Simulation summary

Task: estimate the DFT-r2SCAN result for HfVB3 in Cmcm.
Answer: average atomic basin volume of hafnium from Bader analysis 10.8 Å^3, average atomic basin volume of vanadium from Bader analysis 9.7 Å^3 and average atomic basin volume of boron from Bader analysis 9.2 Å^3

Q: What does DFT-r2SCAN give for La2RuB10 in Pbam?
A: The Drude plasma frequency is 2.16 eV, the Fermi-surface rms average of vF is 4.60 ×10⁵ m/s, the product of resistivity and mean free path is 50.8 ×10⁻¹⁶ Ω m², the smallest intraband plasma frequency is 1.93 eV, the maximum plasma frequency is 2.49 eV and the resistivity–mean free path product along the best axis is 41.9 ×10⁻¹⁶ Ω m².